Simulation summary

crystal	space group	method	result
Fe6O7F5	P1, triclinic	r²SCAN+U shifted to the HSE06 gap	refractive index at 589 nm in a direction 43° from the a axis 2.19; index of refraction at 589 nm along a principal axis tilted 44° from b 2.82; RI at 589 nm (6° from the c axis) 3.10
BiLa3O2	I4/mmm, tetragonal	r2SCAN	theoretical energy band gap 0.0 eV
RbVO9S2	P212121, orthorhombic	r2SCAN	mean Bader effective charge Q_B of Rb 0.93 e; mean Bader effective charge Q_B of V 2.35 e; mean Bader effective charge Q_B of S 4.07 e; mean Bader effective charge Q_B of O -1.27 e
C12H8ClFN4O7	P-1, triclinic	r²SCAN+rVV10	m_e*[100] 5.0 m0
TlBaAsS4	P21/m	HSE06	theoretical energy band gap 2.5 eV
ZnTl2Rb2F6	C2/m, monoclinic	r2SCAN	electron density-of-states effective mass 1.4 m0; electron effective density of states (Nc) at 300 K 4.3e+19 cm⁻³; E_CB2 − E_CB1 0.74 eV; hole effective mass 3.0 m0; density-of-states mass m_d* for holes 6.8 m0; effective density of states in the valence band at 300 K 4.5e+20 cm⁻³
Ag4CoF7	P-1	r²SCAN+U	bulk modulus 48 GPa
Pd3LaP2	C2/m, monoclinic	r2SCAN	distance between the nearest palladium and phosphorus atoms 2.31 angstrom; distance between the nearest lanthanum and phosphorus atoms 3.08 angstrom
Pa2GeSbH2	P-3m1, trigonal	r2SCAN	cell volume per atom 18 A^3/atom
RuCo4Nb	F-43m, cubic	r2SCAN	reflection dip wavelength λ_dip 460 nm; dip reflectivity R_dip 54 %
Cu3Na3As2	R-3m, rhombohedral	r²SCAN + spin-orbit coupling	spin-splitting energy ΔE (VB) 0.00 meV; spin-splitting coefficient α_VB 0.00 eV Å; conduction band spin-splitting energy 0.00 meV; spin-splitting strength α in the conduction band 0.00 eV Å
AuNa2As	Cmcm, orthorhombic	r2SCAN	theoretical derivative of the smallest direct gap with respect to ln V 0.00 eV; bulk modulus (K) 33.1 GPa